DFT results

silver tin telluride Ag2SnTe3 (Cc, #9), S-on-Te substitution (site 3 of 3), on 1 of 18 sublattice sites
functional: rev-vdW-DF2
remark: doubtful: it includes the strain energy of another functional's geometry
ΔE_sub: -0.3 eV

intermetallic CoCu2Al2 (I4mm, #107), Ni-on-Co substitution, on 1 of 5 sublattice sites
functional: DFT (PBEsol)
ΔE_sub: -0.4 eV

lithium vanadium fluoride Li2VF6 (P42/mnm, #136), Zn-on-Li substitution, on 1 of 8 sublattice sites
functional: DFT (PBEsol)
net μ_spin per cell: 5 μB
max. atomic spin moment ms: 1.069 μB

WCu4Al3 (P4/mmm), (110) surface, 5.8 Å film
functional: DFT (PBEsol)
DOS within ~0.2 eV of EF: 0.401 states/eV per atom